According to r2SCAN+U, Rb2UBr4Cl2 [C2/m] has a mean Bader charge (Rb) of 0.89 e, a mean Bader charge (U) of 2.31 e, a mean Bader charge (Br) of -0.68 e and a mean Bader charge (Cl) of -0.69 e.
According to r2SCAN+U, KCuF3 [P4/mbm] has a mean Bader charge (K) of 0.90 e, a mean Bader charge (Cu) of 1.43 e and a mean Bader charge (F) of -0.78 e.
According to r2SCAN meta-GGA, CsRbMgSn [Amm2] has a mean Bader charge (Cs) of 0.64 e, a mean Bader charge (Rb) of 0.71 e, a mean Bader charge (Mg) of 1.05 e and a mean Bader charge (Sn) of -2.41 e.
According to r2SCAN+rVV10, Na2PbTeSe [Cmcm] has a mean Bader charge (Na) of 0.83 e, a mean Bader charge (Pb) of 0.84 e, a mean Bader charge (Te) of -1.35 e and a mean Bader charge (Se) of -1.15 e.
At the r2SCAN+rVV10 level, orthorhombic CaLiCs₂Cl₅ [No. 36] shows a mean Bader charge (Cs) of 0.86 e, a mean Bader charge (Li) of 0.90 e, a mean Bader charge (Ca) of 1.60 e and a mean Bader charge (Cl) of -0.84 e.
According to r2SCAN meta-GGA, monoclinic Al₂Te₂O₇ [No. 15] has a mean Bader charge (Al) of 2.59 e, a mean Bader charge (Te) of 2.49 e and a mean Bader charge (O) of -1.45 e.
According to r2SCAN meta-GGA, Ru2Zn3Sn2 [Pnma] has a mean Bader charge (Ru) of -0.72 e, a mean Bader charge (Zn) of 0.23 e and a mean Bader charge (Sn) of 0.37 e.
According to r2SCAN meta-GGA, rhombohedral Ti₃MnLi₄S₈ [No. 166] has a mean Bader charge (Li) of 0.90 e, a mean Bader charge (Mn) of 1.29 e, a mean Bader charge (Ti) of 1.79 e and a mean Bader charge (S) of -1.29 e.
According to r2SCAN meta-GGA, tetragonal Al₂NbTa₂ [No. 127] has a mean Bader charge (Ta) of -0.02 e and a mean Bader charge (Nb) of 0.43 e.
According to r2SCAN meta-GGA, monoclinic Zn₂MgLa₈ [No. 12] has a mean Bader charge (La) of 0.44 e, a mean Bader charge (Mg) of -0.73 e and a mean Bader charge (Zn) of -1.39 e.
According to r2SCAN+rVV10, CuInZrTe2Se [Cmcm] has a mean Bader charge (Cu) of 0.21 e, a mean Bader charge (In) of 0.66 e, a mean Bader charge (Zr) of 1.81 e, a mean Bader charge (Te) of -0.84 e and a mean Bader charge (Se) of -1.01 e.
According to r2SCAN meta-GGA, PtRhTe2 [Amm2] has a mean Bader charge (Pt) of -0.52 e, a mean Bader charge (Rh) of -0.19 e and a mean Bader charge (Te) of 0.36 e.
According to r2SCAN+rVV10, monoclinic Nd₃KTe₈ [No. 14] has a mean Bader charge (K) of 0.80 e, a mean Bader charge (Nd) of 1.71 e and a mean Bader charge (Te) of -0.74 e.
At the r2SCAN meta-GGA level, Ba2ZnH6 [Fm-3m] shows a mean Bader charge (Ba) of 1.41 e, a mean Bader charge (Zn) of 0.74 e and a mean Bader charge (H) of -0.59 e.
At the r2SCAN meta-GGA level, tetragonal LaLiOS [No. 129] shows a mean Bader charge (Li) of 0.87 e, a mean Bader charge (La) of 2.07 e, a mean Bader charge (O) of -1.34 e and a mean Bader charge (S) of -1.60 e.
At the r2SCAN+U level, triclinic Ni₂CuGe₄O₁₂ [No. 2] shows a mean Bader charge (Cu) of 1.27 e, a mean Bader charge (Ni) of 1.46 e, a mean Bader charge (Ge) of 2.49 e and a mean Bader charge (O) of -1.18 e.
At the r2SCAN+rVV10 level, Tl3USn2S6 [C2/m] shows a mean Bader charge (Tl) of 0.60 e, a mean Bader charge (U) of 2.11 e, a mean Bader charge (Sn) of 1.11 e and a mean Bader charge (S) of -1.02 e.
According to r2SCAN meta-GGA, orthorhombic Pd₃Sr₂ [No. 64] has a mean Bader charge (Sr) of 1.33 e and a mean Bader charge (Pd) of -0.89 e.
At the r2SCAN meta-GGA level, AgCrTiS4 [Cm] shows a mean Bader charge (Ag) of 0.55 e, a mean Bader charge (Cr) of 1.39 e, a mean Bader charge (Ti) of 1.86 e and a mean Bader charge (S) of -0.95 e.
According to r2SCAN meta-GGA, La2Pt3AuSi4 [P-4m2] has a mean Bader charge (La) of 1.62 e, a mean Bader charge (Pt) of -1.65 e, a mean Bader charge (Au) of -0.92 e and a mean Bader charge (Si) of 0.66 e.
According to r2SCAN+U, BaDy2CoO5 [Immm] has a mean Bader charge (Ba) of 1.55 e, a mean Bader charge (Dy) of 2.13 e, a mean Bader charge (Co) of 1.31 e and a mean Bader charge (O) of -1.42 e.
According to r2SCAN meta-GGA, tetragonal Sn₂V₅Nb [No. 115] has a mean Bader charge (Nb) of 0.18 e, a mean Bader charge (V) of 0.44 e and a mean Bader charge (Sn) of -1.18 e.
At the r2SCAN meta-GGA level, monoclinic Pt₄Sr₃Si₂ [No. 12] shows a mean Bader charge (Sr) of 1.41 e, a mean Bader charge (Pt) of -1.54 e and a mean Bader charge (Si) of 0.98 e.
According to r2SCAN meta-GGA, cubic ScH₃ [No. 225] has a mean Bader charge (Sc) of 1.74 e and a mean Bader charge (H) of -0.58 e.